Simulation summary

the gas-phase dissociation CoCp(PF3) → CoCp + PF3
functional: B2GP-PLYP-D3(BJ)//ωB97X-D3(BJ)
remark: not checked against measurements
bond dissociation energy at 0 K: 2.02 eV

gas-phase dissociation AsCl2(OiPr) → AsCl(OiPr) + Cl
functional: r2SCAN-D4//ωB97X-D3(BJ)
remark: not checked against measurements
bond dissociation energy at 0 K: 3.41 eV

gas-phase dissociation Cu(nacnac)(N2) → Cu(nacnac) + N2, nacnac: N,N'-dimethyl-2,4-pentanediiminato
functional: ωB97M-V//ωB97X-D3(BJ)
remark: not checked against measurements
bond dissociation energy at 0 K: 0.44 eV

the gas-phase dissociation Zr(OMe)4(SMe2) → Zr(OMe)4 + Me2S
functional: PBE0-D3(BJ)//ωB97X-D3(BJ)
remark: not checked against measurements
bond dissociation energy at 0 K: 0.38 eV